First-principles data

r2SCAN+rVV10 run on CdPoO3 [R3c] finished: theoretical band gap = 3.0 eV
HSE run on LiHgBr3 [Pnma] finished: theoretical band gap = 3.3 eV